First-principles data

We ran r²SCAN+rVV10 on the Mo/o-Hf₀.₅Zr₀.₅O₂/Mo stack in short circuit ((001)-oriented Pca2_1 film, (110)-oriented metal) (8 cation planes thick, ordered alloy, bcc Mo strained to fit the film, abrupt single-domain model, polarization counted from cubic fluorite, with Y in place of all the outermost cations and 1/2 O removed for each outermost cation at its top interface, polarized away from the top interface, at the interface that the polarization points toward) (remark: not checked against measurements; the film reconstructed here) and found that its areal density of O(film)–Mo(electrode) contacts is 11.4 per nm², its smallest interatomic separation between film-side O and electrode-side Mo is 2.10 Å, its average O(film)–Mo(electrode) contact distance is 2.17 Å, its areal density of Hf(film)–Mo(electrode) contacts is 12.6 per nm², its smallest interatomic separation between film-side Hf and electrode-side Mo is 2.81 Å and its average Hf(film)–Mo(electrode) contact distance is 3.28 Å.